## tetragonal YVO4 (I41/amd), substitutional Cd impurity at the vanadium site (Cd_{V}), 1 of 6 replaced
r²SCAN results
M_tot per cell: 3 μB
max. atomic spin moment ms: 0.589 μB

## triclinic Rb5SrK2Zn4Ge4 (P1), closely spaced dopants
HSE12s results
remark: doubtful
M_tot per cell: 2 μB

## rhombohedral SrHfO3 (R-3c), neutral Sr-on-Hf antisite (Sr_{Hf}), 40-atom supercell
r²SCAN results
M_tot per cell: 2 μB
max. atomic spin moment ms: 0.244 μB

## tetragonal AgCuHgSiS4 (I-4), substitutional Sb impurity at the S site (Sb_{S}), 1 of 16 replaced
vdW-DF-cx results
remark: doubtful
M_tot per cell: 0.331 μB
max. atomic spin moment ms: 0.109 μB

## cubic Rb2LiLuCl6 (Fm-3m), neutral Cl vacancy (V_{Cl}), 40-atom supercell
r²SCAN results
M_tot per cell: 1 μB
max. atomic spin moment ms: 0.187 μB

## tetragonal Ga2Al4P3Sb3 (P-4m2), neutral P-on-Al antisite (P_{Al}) (site 1 of 2), 24-atom supercell
SCAN+rVV10 results
M_tot per cell: 0.000 μB
max. atomic spin moment ms: 0.000 μB

## cubic Sc2O3, substitutional Gd impurity at the Sc site (Gd_{Sc}) (site 1 of 2), 1 of 16 replaced
PBEsol+SOC results
M_tot per cell: 6.954 μB
max. atomic spin moment ms: 6.712 μB
largest absolute orbital contribution to an atom's magnetic moment: 0.019 μB

## orthorhombic Cs2Te3 (Immm), substitutional Sb impurity at the Te site (Sb_{Te}) (4-fold site), 1 of 21 replaced
mTASK results
M_tot per cell: 1 μB
max. atomic spin moment ms: 0.281 μB